Interstitial Ti diffusion in zirconium diboride (P6/mmm) was studied in RPBE on r²SCAN geometries (remark: not checked against measurements; a lower path may be missing), where its in-plane migration barrier, (001) plane equals 0.80 eV and its activation energy for migration in three dimensions equals 1.00 eV.
Within r²SCAN, interstitial Ar diffusion in cubic scandium oxide (path: the lowest for long-range travel, charge 0) (remark: not checked against measurements) is found to have a migration barrier of 2.74 eV, a ΔV_m (> 0 if the migration barrier rises under compression) of 1.3 Å³, a minimum ∂E_m/∂ε_biax over orientations, (001) plane, tensile strain positive of -96 meV/%, a highest slope of migration energy vs. tensile biaxial strain in the (001) plane among hop orientations of 88 meV/%, a lowest (signed) strain coefficient of the migration energy among orientations, under uniaxial tension along [110] of -82 meV/% and a (∂E_m/∂ε)_max over orientations, uniaxial stress along [110], tension positive of 101 meV/%.
Within r²SCAN, interstitial S diffusion in fluorite calcium fluoride (path: the lowest for long-range travel, charge +2) (remark: not checked against measurements) is found to have a migration barrier of 1.21 eV.
Within PBEsol on r²SCAN geometries, In diffusion via vacancies in zirconium (P63/mmc) (on the Zr sublattice, in a pair with one Zr vacancy) (remark: not checked against measurements) is found to have an in-plane migration barrier, (001) plane of 0.79 eV, an upper bound on the migration barrier for three-dimensional diffusion of 0.86 eV, a highest saddle-point energy for solute jumps, relative to the most stable solute–vacancy pair of 0.79 eV and a vacancy–solute binding energy, positive for attraction of 0.04 eV.
Ca diffusion via vacancies in ScAl (Pm-3m) (on the Sc sublattice, in a pair with one Sc vacancy) was studied in RPBE on r²SCAN geometries (remark: not checked against measurements; the whole cell distorts, so it may depend on the cell's size; an upper bound; activation energies built on it missed their lab check), where its activation energy for migration in three dimensions equals 1.53 eV and its highest saddle-point energy for solute jumps, relative to the most stable solute–vacancy pair equals 1.10 eV.
diffusion of the interstitial H along the (114)[1-10] symmetric tilt grain boundary in C11b MoSi2 was studied in GGA-PBEsol (remark: not checked against measurements), where its migration energy along [1-10] equals 0.85 eV, its migration energy along [22-1] equals 1.23 eV, its lowest-direction migration energy relative to bulk equals 0.43 eV and its migration barrier in the easiest direction minus the bulk's, plus the segregation energy equals -0.43 eV.
Within PBEsol on r²SCAN geometries, Nb diffusion via vacancies in titanium silicon carbide (P63/mmc) (on the Si sublattice, in a pair with one Si vacancy) (remark: not checked against measurements; activation energies built on it missed their lab check) is found to have an in-plane migration barrier, (001) plane of 0.99 eV and a highest saddle-point energy for solute jumps, relative to the most stable solute–vacancy pair of 0.99 eV.
Y diffusion via vacancies in rhodium aluminide (Pm-3m) (on the Al sublattice, in a pair with one Al vacancy) was studied in RPBE on r²SCAN geometries (remark: not checked against measurements; an upper bound; activation energies built on it missed their lab check), where its activation energy for migration in three dimensions equals 1.78 eV and its highest saddle-point energy for solute jumps, relative to the most stable solute–vacancy pair equals 1.34 eV.
Within optB86b-vdW on r²SCAN geometries, Os diffusion via vacancies in rhodium (Fm-3m) (on the Rh sublattice, in a pair with one Rh vacancy) (remark: not checked against measurements) is found to have an activation energy for migration in three dimensions of 2.57 eV, a highest saddle-point energy for solute jumps, relative to the most stable solute–vacancy pair of 2.57 eV and a vacancy–solute binding energy, positive for attraction of 0.02 eV.
Within RPBE on r²SCAN geometries, K migration by the vacancy mechanism in ZrSi2 (Cmcm) (on Si's site, paired with a vacancy of Si, axes c < a < b) (remark: not checked against measurements; activation energies built on it missed their lab check) is found to have a migration energy along [100] of 1.73 eV, an in-plane (010) migration barrier, upper bound of 1.77 eV, an upper bound on the migration barrier for three-dimensional diffusion of 3.03 eV and a highest saddle-point energy for solute jumps, relative to the most stable solute–vacancy pair of 1.73 eV.
Within r²SCAN, Au migration by the interstitial mechanism in Ti2CN (I41/amd) (an ordered alloy) (remark: not checked against measurements) is found to have a migration energy along [100] of 2.36 eV, an activation energy for migration in three dimensions of 2.38 eV, a highest saddle-point energy along the Au diffusion path relative to bulk Au of 12.85 eV, a relative energy of the true interstitial configuration, referenced to the most stable configuration with the atom on a host site of 1.65 eV and a migration barrier for purely interstitial diffusion, without occupying a host lattice site of 0.72 eV.
Interstitial Pd diffusion in cassiterite (tin dioxide) (path: the lowest for long-range travel along one line, charge +2) was studied in HSE (remark: not checked against measurements), where its migration barrier equals 0.88 eV, its ΔV_m (> 0 if the migration barrier rises under compression) equals 0.2 Å³, its dE_m/dε for in-plane biaxial strain, (001) plane (ε > 0 in tension) equals -30 meV/% and its dE_m/dε (uniaxial stress ∥ [100], tensile ε > 0) equals -6 meV/%.
Within r²SCAN, diffusion of the interstitial O along the coincidence interface of Al-terminated θ-CuAl2(001) with O-terminated α-quartz SiO2(0001) (matched at 3:5 surface cells, rotated by 15°, SiO2 strained by 3.5% and -0.4%) (remark: this method missed its lab check; an idealized interface) is found to have a migration energy along [010] of 2.07 eV, a migration energy along [-100] of 2.07 eV, a lowest-direction migration energy relative to bulk of 0.71 eV and a migration barrier in the easiest direction minus the bulk's, plus the segregation energy of -0.37 eV.
Y migration by the vacancy mechanism in WC (P-6m2) (on W's site, paired with a vacancy of W) was studied in optB86b-vdW on r²SCAN geometries (remark: not checked against measurements; activation energies built on it missed their lab check), where its in-plane migration barrier, (001) plane equals 4.29 eV, its upper bound on the migration barrier for three-dimensional diffusion equals 4.41 eV and its highest saddle-point energy for solute jumps, relative to the most stable solute–vacancy pair equals 1.36 eV.
In diffusion via vacancies in palladium silicide (P-62m) (on the Pd sublattice, in a pair with one Pd vacancy) was studied in optB86b-vdW on r²SCAN geometries (remark: not checked against measurements; activation energies built on it missed their lab check), where its in-plane migration barrier, (001) plane equals 1.29 eV, its upper bound on the migration barrier for three-dimensional diffusion equals 1.68 eV and its highest saddle-point energy for solute jumps, relative to the most stable solute–vacancy pair equals 1.29 eV.
Pd diffusion via vacancies in Ni2Al3 (P-3m1) (on the Al sublattice, in a pair with one Al vacancy) was studied in PBEsol on r²SCAN geometries (remark: not checked against measurements; activation energies built on it missed their lab check), where its in-plane migration barrier, (001) plane equals 1.41 eV, its upper bound on the migration barrier for three-dimensional diffusion equals 2.03 eV and its highest saddle-point energy for solute jumps, relative to the most stable solute–vacancy pair equals 1.41 eV.